Compound & Symmetry & System & Theory & Computed energy band gap [eV] \\
\hline
Au2GeSe3 & Cmc21 & -1.5% biaxial strain in the (100) plane & rev-vdW-DF2 & 0.62 \\